| compound | symmetry | system | theory | remark | result |
|---|---|---|---|---|---|
| KAlSb | C2/m, #12 | - | SG4 | - | directional harmonic mean hole mass ⟨1/m_h*⟩⁻¹ 0.417 m_0 |
| KRbCu2C4 | P4/mmm, #123 | 1 + 1 superlattice | DFT-PBEsol | - | directional harmonic mean hole mass ⟨1/m_h*⟩⁻¹ 0.992 m_0 |
| Rb2SrCaAsP | Pmm2 | 1 + 1 superlattice | BEEF-vdW | - | directional harmonic mean hole mass ⟨1/m_h*⟩⁻¹ 1.083 m_0; VRH shear modulus G 9.55 GPa; isotropic Young's modulus in the Voigt–Reuss–Hill (VRH) scheme 24.69 GPa; frequency of the highest optical mode at Γ in the computed cell 214.8 cm⁻¹; VRH Poisson's ratio 0.293; polycrystalline longitudinal elastic wave velocity v_l 3.300 km/s |
| Cd2ZnHgS4 | Pc, #7 | 2 + 2 superlattice | DFT-PBEsol | - | directional harmonic mean hole mass ⟨1/m_h*⟩⁻¹ 0.218 m_0 |
| SrY2Se2S2 | P2/m | 3 + 3 superlattice | DFT-r2SCAN | - | directional harmonic mean hole mass ⟨1/m_h*⟩⁻¹ 0.769 m_0 |
| Ag2AlGaO4 | P-3m1, #164 | 1 + 1 superlattice | DFT-r2SCAN | doubtful | directional harmonic mean hole mass ⟨1/m_h*⟩⁻¹ 2.513 m_0 |
| Ti2Ru3BiSb | R3m | 2 + 2 superlattice | DFT-r2SCAN | - | directional harmonic mean hole mass ⟨1/m_h*⟩⁻¹ 0.537 m_0 |
| 3R-CuInO2 | - | - | DFT-HSE06 | - | directional harmonic mean hole mass ⟨1/m_h*⟩⁻¹ 2.425 m_0 |